gamma-titanium aluminide
functional: MS2
cell volume per atom: 16 Å3/atom